- Pt2Mo-type VNi2 [Immm, No. 71]: DFT-r2SCAN mean Bader charge (V) 0.99 e, mean Bader charge (Ni) -0.49 e
- UCl4F [I4/m]: r2SCAN+rVV10 mean Bader charge (U) 2.64 e, mean Bader charge (Cl) -0.48 e, mean Bader charge (F) -0.72 e
- cubic ScMgIrSn [F-43m, No. 216]: DFT-r2SCAN electrons per atom (filled shells, Sc 3d) 2.2, band centre from the valence band top (filled shells, Sc 3d) -1.98 eV, electrons per atom (filled shells, Ir 5d) 8.2, band centre from the valence band top (filled shells, Ir 5d) -2.64 eV, electrons per atom (filled shells, Sn 5s) 1.4, band centre from the valence band top (filled shells, Sn 5s) -8.63 eV
- Ba2RhCu [P63/mmc]: r2SCAN+rVV10 reflectance (450 nm) 46 %, reflectance (550 nm) 45 %, reflectance (633 nm) 40 %, reflectance (650 nm) 41 %
- monoclinic KLiPbO3 [P2_1/m, No. 11]: DFT-r2SCAN energy above hull 18 meV/atom, cohesive energy 3.77 eV/atom, density 5.55 g/cm³, formation energy with spin-orbit coupling -1.440 eV/atom
- CoPd [Pmma]: DFT-r2SCAN states at the Fermi level per eV per atom of its element (Co 3d) 0.79, states at the Fermi level per eV per atom of its element (Pd 4d) 0.26
- Zr5CoPt2 [Pbam]: DFT-r2SCAN field gradient Vzz (Co) -6.82 ×10²¹ V/m², field gradient's asymmetry (Co) 0.53, quadrupole coupling size (Co) 69.3 MHz, highest NQR line (Co) 14.4 MHz
- monoclinic Ca2AlRhO6 [P2_1/c, No. 14]: DFT-HSE06 sizes of the largest moments within atomic spheres (Rh) 0.96 μB, sizes of the largest moments within atomic spheres (O) 0.14 μB
- rhombohedral Na3Tl3HgBr8 [R-3m, No. 166]: r2SCAN+rVV10 nearest neighbours (Hg–Br) 2.85 Å, nearest neighbours (Na–Br) 2.95 Å, nearest neighbours (Tl–Br) 3.29 Å
- cubic SrCaIr4 [F-43m, No. 216]: DFT-r2SCAN states at the Fermi level 0.61 per eV per atom
- orthorhombic Ba5Sb2AsO [Cmc2_1, No. 36]: r2SCAN+rVV10 volume 35.0 Å³/atom
- tetragonal Ti2Ni2PtCuAl2 [P-4m2, No. 115]: DFT-r2SCAN permittivity at 633 nm (ε1) 6.8, permittivity at 633 nm (ε2) 13